| Compound | Space group | Functional | Remark | B/G | Longitudinal elastic wave velocity (v_l) [km s⁻¹] | Transverse wave speed c_T [km s⁻¹] | Average speed of sound [km s⁻¹] | Debye temp. [K] | Minimum lattice thermal conductivity κ_min [W m⁻¹ K⁻¹] |
|---|---|---|---|---|---|---|---|---|---|
| Hf₃O₃N₂ | #36 | r2SCAN | - | 2.43 | 5.75 | 2.96 | 3.32 | 410 | 1.1 |
| Ni₃Ga₂Te₂ | #166 | r2SCAN | metallic, and in good metals electrons carry most of the heat | 1.71 | 3.15 | 1.81 | 2.01 | 219 | 0.51 |
| Eu₃Ga₈ | #71 | r2SCAN | metallic, and in good metals electrons carry most of the heat | 1.54 | 3.87 | 2.28 | 2.53 | 269 | 0.60 |
| CaPtZn11 | C2/m | r2SCAN | metallic, and in good metals electrons carry most of the heat | 2.53 | 4.23 | 2.15 | 2.41 | 288 | 0.76 |
| NbNiGa | #216 | r2SCAN | - | 1.84 | 6.11 | 3.43 | 3.82 | 455 | 1.2 |
| Nb2NiRh3 | Cmmm | r2SCAN | metallic, and in good metals electrons carry most of the heat | 2.79 | 5.86 | 2.88 | 3.24 | 396 | 1.1 |
| Nd₂NiO₄ | #64 | r²SCAN+U | - | 2.07 | 5.83 | 3.17 | 3.53 | 446 | 1.2 |
| C₁₁H₁₃ClN₂O | #2 | r²SCAN+rVV10 | - | 3.80 | 3.73 | 1.65 | 1.86 | 263 | 0.88 |
| MgMn₃TiO₈ | #8 | r²SCAN+U | - | 2.20 | 7.14 | 3.80 | 4.24 | 563 | 1.6 |
| Hf₃RhN | #63 | r2SCAN | metallic, and in good metals electrons carry most of the heat | 2.10 | 4.82 | 2.60 | 2.90 | 341 | 0.87 |
| Ca2Ir2InAl3 | Cm | r2SCAN | metallic, and in good metals electrons carry most of the heat | 1.66 | 4.15 | 2.40 | 2.66 | 290 | 0.66 |
| Sc₆FeSn₂ | #189 | r2SCAN | metallic, and in good metals electrons carry most of the heat | 1.67 | 5.32 | 3.07 | 3.41 | 360 | 0.80 |